Crystal	Symmetry	Method	Remark	Energy of mixing from FrAu3Se2 and FrAu3S2 in the P-3m1 structure [meV/atom]
FrAu3SeS	Cm	r2SCAN0	doubtful: it includes the strain energy of another functional's geometry	2.343